First-principles data

Calculations on the reaction SnCl(NH2)3(g) + e⁻ → SnCl(NH2)2(g) + NH2⁺(g) + 2e⁻ with ωB97M-V//ωB97X-D3(BJ) (remark: not checked against measurements) yield a thermochemical onset at 0 K of 14.21 eV.
With rev-vdW-DF2, we obtain for AlMe3 adsorbed on bare θ-TaN(0001), ending in Ta (intact molecule, surface coverage 1.12 nm^-2) (remark: the same calculation in r2SCAN+rVV10 missed its lab check; counts from the monomer, though the vapour can be largely dimers; the surface is metastable, as it has a lower form; at best metastable, as a reacted form is lower in r2SCAN+rVV10) an adsorption energy (negative if bound) of -2.19 eV.
With r2SCAN-D4//PBE0-D3(BJ), we obtain for the gas-phase reaction YCp2(NiPr2) → YCp2 + NiPr2 (remark: not checked against measurements) a reaction enthalpy for bond cleavage at 298 K of 331.0 kJ mol⁻¹.
With r2SCAN+rVV10, we obtain for a single Ag adatom on Si(111), with one H on each top Si atom (unreacted with the surface) (remark: this method missed its lab check) a −E_ads, relative to the free atom (positive for stable adsorption) of 0.63 eV.
With transition-state theory on rev-vdW-DF2//r2SCAN+rVV10, we obtain for the reaction O-H* + Ru(chd)(CO)3 → O-Ru(CO)3(chd·H)* (Ru(chd)(CO)3 = tricarbonyl(1,3-cyclohexadiene)ruthenium) at a full inhibitor layer of bis(dimethylamino)dimethylsilane (bound by SiMe2(NMe2)2 + H* → SiC4H12N* + C2H7N; 0.7 per nm²) on methylated amorphous SiO2 (a model of SiOCH), with 2.8 Si-CH3 and 1.4 OH per nm² (1.45 nm² cell, gas at 10 Pa) (remark: not checked against measurements; from a constrained structure, not a true saddle; one patch of a glass that a learned potential made; the slab may have a lower form; with estimated vibrations) a lg(k/s⁻¹) for the reaction starting from the adsorbed state, 250 °C of -20.1.
Calculations on the C-N pair (C_O–N_O) in monoclinic hafnium(IV) oxide (charge +2, spin 1/2, on the O site with 3 Hf at a mean 2.08 Å and the O site with 3 Hf at a mean 2.08 Å, about C1 symmetry, nucleus: Hf with 6 O at 2.03 to 2.25 Å and 1 C at 2.38 Å, 2.38 Å from the atom with the most spin) with HSE06 (remark: hardly checked against measurements for such a metal; the orbital term is left out, and may be large; the isotropic part lacks core polarization) yield an isotropic hyperfine coupling constant of ¹⁷⁷Hf of 45.6 MHz and a dipolar ¹⁷⁷Hf hyperfine coupling constant T (A∥ = a_iso + 2T) of 5.00 MHz.
With scalar-relativistic r2SCAN, we obtain for an isolated pair of neutral Sb and W atoms (lowest electronic state found, the interaction energy over the bare nuclei's repulsion) (remark: not checked against measurements; lacks spin-orbit coupling, which matters here) a screening function φ(1.8 Å) of 0.000260, a screening function φ(2 Å) of 3.48e-05, a screening function φ(2.2 Å) of -7.33e-05 and a screening function φ(2.4 Å) of -0.000116.
Calculations on zinc blende GaN co-doped with 16.7% Ca and 16.7% Ti on the cation sites (σ = 0, single SQS configuration, Ga32Ca8Ti8N48) with r2SCAN+rVV10 (remark: not checked against measurements) yield an energy relative to the wurtzite-type (B4) structure of 44.7 meV per formula unit.